Computed values

Task: estimate the hybrid DFT (HSE06) result for Ni₂Ge (space group No. 194) (-1% (11-20) biaxial strain).
Answer: calculated band gap 0.00 eV